Q: What does HSE06 give for RhLi2Sb [F-43m, cubic]?
A: The theoretical bandgap energy is 0.00 eV.

Task: estimate the r2SCAN+rVV10 result for Sb7Te [R3m, rhombohedral].
Answer: B_0 37 GPa

Task: estimate the TASK result for 6H-BaGeO3 [P63/mmc].
Answer: theoretical direct–fundamental bandgap difference (TASK) 0.00 eV

Task: estimate the PBEsol result for Pt3NiCs2Ge4 [C222, orthorhombic].
Answer: shear modulus 22 GPa and Young's modulus (Y) 56 GPa

Task: estimate the r²SCAN result for Ac4GeSe3 [I4/mmm, tetragonal].
Answer: heat of formation -1.93 eV atom⁻¹

Task: estimate the r²SCAN result for the (12-30) surface plane of Ba7Cl2F12 [P-6, hexagonal].
Answer: surface energy 0.53 J/m^2

Q: What does RPBE give for the (0001) surface plane of Al2Ga3Sc [P-3m1, trigonal]?
A: The ΔE_H (RPBE) is 0.15 eV, the CO adsorption energy (RPBE) is -0.76 eV and the RPBE adsorption energy of H relative to that of CO is 0.92 eV.

Task: estimate the r²SCAN result for ordered CoGe0.25Si1.75 [Fd-3m, cubic].
Answer: theoretical bandgap energy 0.00 eV

Q: What does r²SCAN give for InRu2Sc2 [P4/mbm, tetragonal]?
A: The ρ is 7.48 g/cm3, the energy above the convex hull of competing phases is 128 meV per atom, the cohesive energy is 5.02 eV atom⁻¹ and the Fermi-level density of states is 0.53 per eV per atom.

Task: estimate the r2SCAN+rVV10 result for BiSbP2O8 [Pm, monoclinic].
Answer: magnetic moment 0.00 μB per atom

Q: What does r2SCAN+rVV10 give for the (110) surface plane of As2S3 [Ia-3, cubic]?
A: The surface energy is 0.32 J/m^2.

Task: estimate the HSE06 result for Sn12CdSr3O16 [P3, trigonal].
Answer: mean atomic volume 18.9 Å^3/atom

Task: estimate the r²SCAN result for VAl [P4/mmm].
Answer: mean atomic volume 14.8 Å^3/atom

Q: What does r²SCAN give for Mo3Te3I [R-3, rhombohedral]?
A: The mean atomic volume is 27.2 Å^3/atom.

Task: estimate the r²SCAN result for GaScAc2O6 [P2_1/c, monoclinic].
Answer: ρ 8.44 g/cm3, energy above the convex hull of competing phases -3 meV per atom and cohesive energy 6.47 eV atom⁻¹

Task: estimate the r2SCAN+D4 result for LiH2AsO4 [C2, monoclinic].
Answer: ρ 2.96 g/cm3 and energy above the convex hull of competing phases 38 meV per atom

Q: What does r²SCAN give for Mg2Al [Fddd]?
A: The mean atomic volume is 21.2 Å^3/atom.

Q: What does band alignment in G0W0 (on r2SCAN's bands) give for the (10-10) surface plane of GaZnIO6 [P321, trigonal] (remark: about 1.3 eV less on a face of like energy; a learned potential puts a cut that couldn't be used 0.24 J/m² lower)?
A: The E_vac − E_VBM at the G0W0 level is 10.35 eV and the E_vac − E_CBM (G0W0, most stable face) is 6.87 eV.

Q: What does r²SCAN give for the (01-1) surface plane of In7Y8SbO24 [P-1, triclinic]?
A: The surface energy is 1.09 J/m^2.

Task: estimate the the study of adsorption in HSE06+D4 (starting from r2SCAN's structures) result for the (001) surface of Cu7Au5 [C2/m].
Answer: oxygen adsorption energy E_ads at the HSE06-D4 level 1.88 eV, energy of adsorption of OH from the D4-corrected HSE06 hybrid functional 0.52 eV and oxygen adsorption energy minus OH adsorption energy from HSE06 with the D4 dispersion correction 1.36 eV

Q: What does r2SCAN+rVV10 give for ordered CuHg0.5Zn2.5AlTe5 [C2, monoclinic]?
A: The heat of formation is -0.44 eV atom⁻¹.

Task: estimate the r²SCAN result for the (103) surface plane of Cu2TlSe2 [I4/mmm, tetragonal].
Answer: workfunction 4.87 eV

Q: What does r²SCAN give for BiPdSe [P213]?
A: The heat of formation is -0.40 eV atom⁻¹.

Q: What does r2SCAN+rVV10 give for the (101) surface plane of TiZnN2 [P2_1, monoclinic]?
A: The ionization potential (IP) is 4.98 eV.